crystal & space group & system & method & remark & result \\
\hline
HfO2 & Pca21 & Ti on Hf's site, charge +2, spin 1, about C1 symmetry, nucleus: Ti with 7 O at 1.91 to 2.25 Å, part of the defect, 2.25 Å from the atom with the most spin & HSE06 & a lower, rearranged state exists; the electron may be partly the host's own & Voronoi atomic spin population ρ -0.058 electrons; s-projected spin magnetization within the atom's PAW sphere -0.003 electrons; local p-channel spin population (PAW-sphere projection) -0.005 electrons; d-orbital spin population in the atom's PAW sphere -0.055 electrons \\
4H-SiC & - & (Sc_Si–Si_C) defect complex, 4H polytype, charge 0, spin 1/2, on the quasi-cubic site of C and the quasi-cubic site of Si, about C3v symmetry, nucleus: Si with 4 C at 1.88 to 1.96 Å, 6.77 Å from the atom with the most spin & HSE06 & - & Voronoi atomic spin population ρ 0.006 electrons; s-projected spin magnetization within the atom's PAW sphere 0.001 electrons; local p-channel spin population (PAW-sphere projection) 0.003 electrons; d-orbital spin population in the atom's PAW sphere 0.001 electrons \\
diamond cubic Si & - & (Bi_Si–Zn_Si) defect complex, charge 0, spin 1/2, about Cs symmetry, nucleus: Si with 4 Si at 2.35 to 2.36 Å, 3.76 Å from the atom with the most spin & PBEsol on HSE06 geometries & probably depends on the cell's size & Voronoi atomic spin population ρ 0.025 electrons \\
monoclinic ZrO2 & P21/c, No. 14 & (Cl_O–V_O) defect complex, charge 0, spin 1/2, on the O site with 3 Zr at a mean 2.09 Å and the O site with 3 Zr at a mean 2.09 Å, about C1 symmetry, nucleus: Zr with 5 O at 2.11 to 2.34 Å and 1 Cl at 2.42 Å, with the most spin & HSE06 & - & Voronoi atomic spin population ρ 0.495 electrons; s-projected spin magnetization within the atom's PAW sphere 0.039 electrons; local p-channel spin population (PAW-sphere projection) 0.001 electrons; d-orbital spin population in the atom's PAW sphere 0.322 electrons; f-projected spin magnetization within the atom's PAW sphere 0.001 electrons \\
α-quartz SiO2 & - & (N_O–Li_i) defect complex, charge +1, spin 1/2, about C1 symmetry, nucleus: Si with 3 O at 1.60 to 1.61 Å and 1 N at 1.73 Å, 1.73 Å from the atom with the most spin & DD-PBE0 on HSE06 geometries & - & Voronoi atomic spin population ρ 0.003 electrons \\